1. outward N diffusion at NiSi2(111) (Si-terminated), areal density 2.0 N atoms/nm², from the strongest binding site no more than 2.58 Å below the surface to the strongest one on it: r2SCAN+rVV10 on rescaled rev-vdW-DF2 geometries (remark: not checked against measurements; a whole plane shifted sideways, so it may depend on the slab's size) overall activation barrier E_a (not ZPE-corrected) 0.92 eV
2. clean α-MoO3(010), etch step ClF3(g) → ClF2 (on 1 O) + F (on 1 Mo) (ClF3 breaking its Cl-F bond), surface unit cell of 1.29 nm²: transition-state theory on r2SCAN+rVV10 (remark: not checked against measurements; the slab may be too thin) log10 of the reaction rate per free site (s⁻¹) from the gas at 1 Torr and 25 °C -2.8, log10 of the reaction rate per free site (s⁻¹) from the gas at 1 Torr and 250 °C -1.5, log10 of the reaction rate per free site (s⁻¹) from the gas at 1 Torr and 600 °C -0.6, log10 of the first-order rate constant in s⁻¹ for reaction of the adsorbed reactant at 25 °C 2.5, log10 of the first-order rate constant in s⁻¹ for reaction of the adsorbed reactant at 250 °C 6.3, log10 of the first-order rate constant in s⁻¹ for reaction of the adsorbed reactant at 600 °C 8.3
3. O vacancy near an interface of the HfO2/SiO2/Si(001) stack, 0.2 Å into the Si from interface 4, the lower (001) face of Si against SiO2, at a site bonded to 2 Si: HSE06 hybrid DFT (remark: one site in one model; one charge is only metastable; this method missed its lab check; includes rebonding) ΔQ (0/-2) 12.6 amu^½ Å
4. amorphous ZrO2 on amorphous Al2O3, O atom (bonded to 4 Al at 1.85 to 1.91 Å; 4.5 Å from the defect's centre; 3.5 Å into the amorphous Al2O3 from the interface) at an O vacancy (charge +2; 5.2 Å into the amorphous Al2O3 from the interface) in a stack: PBEsol ΔSCF on HSE06 geometries (remark: atoms' shifts narrowly missed their lab check; one small model of the interface; includes a wider rearrangement of the stack) change in the same atom's O 1s binding energy on introducing the defect 1.83 eV, O 1s core-level shift in the initial-state approximation, with respect to the same atom in the absence of the defect 1.93 eV, O 1s ΔBE, final-state part (with defect minus without, same atom) -0.10 eV
5. low-density amorphous InGaZnO4 (5.24 g/cm³), In atom (bonded to 6 O; to 5 O without the defect; 3.14 Å from the defect) at interstitial H (charge +1; as a hydroxyl; nearest metals In at 2.8 Å, Zn at 2.9 Å, In at 3.0 Å, Zn at 3.0 Å and In at 3.1 Å): r2SCAN meta-GGA (remark: such values missed their lab check, which had only other elements; a learned potential made the glass; includes a lasting rearrangement of the glass) ¹¹⁵In quadrupolar coupling constant C_Q -210 MHz, quadrupole asymmetry parameter η 0.83
6. monoclinic hafnium dioxide, Ti–O complex (Ti_{Hf}–O_{i}), charge 0, on the O site with 3 Hf at 2.04 to 2.14 Å, atom: O with 1 O at 1.49 Å and 2 Hf at 2.16 to 2.17 Å, part of the defect: HSE06 ΔSCF on r2SCAN geometries (remark: such values missed their lab check) O 1s core-level shift with respect to the site-averaged pristine bulk value 1.99 eV
7. β-silicon nitride, P substitutional on N (P_{N}), charge -1, spin 1/2, on the N site with 3 Si at a mean 1.74 Å, about C1 symmetry, nucleus: N with 3 Si at 1.70 to 1.76 Å, 1.76 Å from the atom with the most spin: HSE06 hybrid DFT (remark: this charge is never the stable one) spin-up minus spin-down p occupation in the atom's PAW sphere 0.019 electrons
8. SnFCl2 + F channel of gas-phase SnF2Cl2 dissociation: PBE0-D3(BJ)//ωB97X-D3(BJ) (remark: not checked against measurements) bond cleavage energy at 0 K 4.42 eV